{"compound": "Na2Mn(CO3)(PO4)", "space_group": "P21/m", "method": "r2SCAN+U", "electron effective mass [m_e]": 2.20}
{"compound": "T2-W₅SiB₂", "method": "r²SCAN", "bare Drude plasma energy [eV]": 5.19, "minimum unscreened plasma energy over polarizations [eV]": 5.12, "plasmonic figure of merit −ε′/ε″ at 633 nm": 0.70, "solar absorptance at zero transmittance [%]": 30, "luminous transmittance of a 10 nm thick film [%]": 26, "spectral extent of optical hyperbolicity [eV]": 0.00}
{"compound": "monoclinic HgGa₂Br₈", "space_group": "#15", "method": "r2SCAN+rVV10", "principal EFG component Vzz at the Ga site [×10²¹ V/m²]": -4.28, "asymmetry parameter η of the Ga EFG tensor": 0.57, "magnitude of e²qQ/h at the Ga site [MHz]": 17.7, "highest pure quadrupole resonance frequency of gallium [MHz]": 9.32}
{"compound": "orthorhombic SrCu₂AlSi", "space_group": "#44", "method": "r²SCAN", "interband ε2 at 0.5 eV": 22, "interband ε2 at 0.75 eV": 16, "interband ε2 at 1 eV": 12, "interband ε2 at 1.25 eV": 13, "interband ε2 at 1.5 eV": 21, "interband ε2 at 2 eV": 14}
{"compound": "triclinic Y₅Co₂Au₂", "space_group": "#2", "method": "r²SCAN", "enthalpy of formation [eV/atom]": -0.42}
{"compound": "monoclinic Pt₂Cu₃Zn₈", "space_group": "#12", "method": "r²SCAN", "platinum 5d density of states at the Fermi energy per eV per platinum atom": 0.22, "copper 3d density of states at the Fermi energy per eV per copper atom": 0.088, "zinc 3d density of states at the Fermi energy per eV per zinc atom": 0.007}
{"compound": "CoIrCl6", "space_group": "P1", "method": "HSE", "magnitude of the largest Co magnetic moment within atomic spheres [Bohr magnetons]": 2.66, "magnitude of the largest Ir magnetic moment within atomic spheres [Bohr magnetons]": 0.57}
{"compound": "Y4Ga5Ge2", "space_group": "P2/m", "method": "r²SCAN", "CIE L*": 75, "a*": 2, "b* coordinate in CIELAB colour space": -2, "C* (CIELAB color)": 3}